First-principles data

CoMgLiNaF<sub>6</sub> (R3, rhombohedral) by DFT-PBEsol => E<sub>form</sub> -2.66 eV/atom
PdAu3 (Pmm2) by DFT-r2SCAN => unit cell dimension a 2.887 Å, b lattice parameter 4.773 Å, lattice parameter c 4.895 Å
KMgCl3 (P4/mbm), Te substituting for Cl (4-fold site), 1 in 24 by vdW-DF-cx => computed largest eigenvalue gap in the neighborhood of the Fermi level 2.722 eV, computed energy of the lowest unoccupied state relative to the highest occupied state 0.203 eV
Ca8Pt16Al11GaSi4 (Imm2) by rev-vdW-DF2 => DOS near E<sub>F</sub> (about ±0.4 eV) 0.483 states/eV per atom
RbNaMgO2, (001) film, about 9 Å thick (on the ordered crystal's own axes), with K for the outermost Rb by DFT-PBEsol => electron affinity χ 1.87 eV
V<sub>3</sub>W<sub>5</sub> intermetallic (Im-3m, cubic) by DFT-HSE06 => DOS near E<sub>F</sub> (about ±0.4 eV) 0.502 states/eV per atom
GaCuOS (001) (P2<sub>1</sub>/c, monoclinic), 14.7-Å-thick slab by HSEsol => computed lowest direct bandgap 1.835 eV
MgAg<sub>5</sub>Zn<sub>2</sub> intermetallic (I4/mcm, tetragonal), neutral silver-on-magnesium antisite (Ag<sub>Mg</sub>), supercell size: 32 atoms, reference: pure elements by DFT-HSE06 (remark: doubtful: it includes the strain energy of another functional's geometry) => energy of formation 0.53 eV
Sn<sub>3</sub>Si<sub>6</sub>C (100) (Imm2, orthorhombic), 7.8-Å-thick slab by r²SCAN+SOC => DOS near E<sub>F</sub> (about ±0.2 eV) 0.168 states/eV per atom
BaIrIn<sub>2</sub> intermetallic (Cmcm, orthorhombic), (110) surface plane, 12.3-Å-thick slab by r²SCAN+D3(BJ)-ATM (remark: doubtful) => DOS near E<sub>F</sub> (about ±0.2 eV) 0.680 states/eV per atom
Ag<sub>4</sub>Zn intermetallic (C2/m, monoclinic), (001) surface plane, 9.0-Å-thick slab by DFT-HSE06 (remark: doubtful: it includes the strain energy of another functional's geometry) => surface energy per unit area 0.99 J m-2
ZrRhGa intermetallic (P-62m, hexagonal) by DFT-PBEsol => E<sub>form</sub> -0.86 eV/atom
Mg<sub>3</sub>Au<sub>2</sub>Ag<sub>2</sub> intermetallic (R-3m, rhombohedral), (0001) surface plane, 6.7-Å-thick slab by DFT-r2SCAN => mean nearest-neighbour (NN) spacing 2.658 Å, separation of the film's two opposite outermost atomic planes 5.280 Å, shortest interatomic contact 2.640 Å
Ti3Ir4In (P4/mmm) by MS-PBEl => DOS near E<sub>F</sub> (about ±0.4 eV) 0.564 states/eV per atom
In<sub>10</sub>N<sub>2</sub>AsP<sub>5</sub>Sb<sub>2</sub> (Pm, monoclinic) by PET-OMAD-S (machine-learned potential) => longitudinal wave speed c<sub>L</sub> in a polycrystal 4.124 km s⁻¹, transverse elastic wave velocity in the polycrystal 2.059 km s⁻¹, elastic Debye temperature θ<sub>D</sub> 234.9 K
Cd<sub>3</sub>MgS<sub>3</sub>Se (P3m1, trigonal), neutral cadmium vacancy (V<sub>Cd</sub>) (site 3 of 3), supercell size: 32 atoms by DFT-r2SCAN (remark: doubtful) => computed largest eigenvalue gap in the neighborhood of the Fermi level 1.768 eV
Zr<sub>3</sub>S<sub>4</sub>Se<sub>2</sub> (P-3m1, trigonal), neutral sulfur vacancy (V<sub>S</sub>) (site 1 of 2), supercell size: 36 atoms by HSE06+D3(BJ) (remark: doubtful: the moment doesn't fit the electron count, so bands are partly filled on this k-mesh) => computed largest eigenvalue gap in the neighborhood of the Fermi level 0.355 eV, computed energy of the lowest unoccupied state relative to the highest occupied state 0.000 eV, net magnetic moment of the simulation cell (spin only) 1.5 μB, maximum site-projected spin moment 0.193 μB
PdAu<sub>3</sub>Sn<sub>6</sub> intermetallic (P3m1, trigonal) by DFT-HSE06 => DOS near E<sub>F</sub> (about ±0.2 eV) 0.366 states/eV per atom
MgTi<sub>2</sub>Ga<sub>2</sub> intermetallic (P4/mbm, tetragonal), (100) surface plane, 3.5-Å-thick slab by DFT-PBEsol => work function φ 4.16 eV
Mg<sub>4</sub>IrCu intermetallic (P4/mmm, tetragonal), neutral magnesium-on-copper antisite (Mg<sub>Cu</sub>), supercell size: 24 atoms by DFT-HSE06 => DOS near E<sub>F</sub> (about ±0.4 eV) 0.229 states/eV per atom
Sr2Ag2ZrS5 (C2/m), neutral Zr-on-Sr antisite, 30-atom cell by DFT-HSE06 => computed energy of the lowest unoccupied state relative to the highest occupied state 0.896 eV
Mg5HfAu6 (C2/m), (100) surface, 13.9 Å film by DFT (LDA) => computed bandgap 0.00 eV
Ti2TaNbC4 (I4/mmm), neutral Ti vacancy, 32-atom cell by DFT-HSE06 => DOS near E<sub>F</sub> (about ±0.4 eV) 0.200 states/eV per atom
V2MoMn (Fm-3m), (110) surface, 8.3 Å film by PET-OMat-S (machine-learned potential) => surface energy per unit area 2.80 J m-2